{"formula": "Hf(NEtMe)4 adsorbed on hydroxylated bixbyite In2O3(111), with 3.4 bridging OH per nm²", "case": "coverage 0.56 per nm², reacted: HfC12H33N4 (with H from the surface, on O)", "xc": "RPBE-D3//r2SCAN+rVV10", "remark": "not checked against measurements; other products may be lower", "reactive adsorption energy from the gas (negative if exothermic) [eV]": -1.87}
{"formula": "ZrCp(NMe2)3 adsorbed on hydroxylated monoclinic HfO2(001), with 7.6 bridging OH per nm²", "case": "coverage 0.95 per nm², reacted: ZrC11H24N3 (with H from the surface, on Hf and O), 3 Zr-C bonds opened", "xc": "HSE06-D3//r2SCAN+rVV10", "remark": "not checked against measurements; other products may be lower", "reactive adsorption energy from the gas (negative if exothermic) [eV]": -2.17}
{"formula": "AlMe2(OiPr) adsorbed on bare β-Si3N4(0001)", "case": "coverage 0.67 per nm², reacted: split into Al (on N), 2 × CH3 (on Si) and C3H7O (on Si), 2 Al-C and 1 Al-O bonds opened", "xc": "HSE06-D3//r2SCAN+rVV10", "remark": "not checked against measurements; counts from the monomer, though the vapour can be largely dimers; the surface is metastable, as it has a lower form; other products may be lower", "reactive adsorption energy from the gas (negative if exothermic) [eV]": -8.29}
{"formula": "Zr(NMe2)4 adsorbed on fluorinated anatase TiO2(101), with 5.2 terminal F and 5.2 bridging F per nm²", "case": "coverage 0.86 per nm², reacted: ZrC8H24N4F (with F from the surface, on F and Ti)", "xc": "HSE06-D3//r2SCAN+rVV10", "remark": "not checked against measurements; other products may be lower", "reactive adsorption energy from the gas (negative if exothermic) [eV]": -1.83}